| formula | symmetry | system | theory | conduction band minimum below the vacuum level [eV] |
|---|---|---|---|---|
| Ga3AlP3Sb | R3m | (11-20) surface, 4.0 Å film | HSE06 | 3.4 |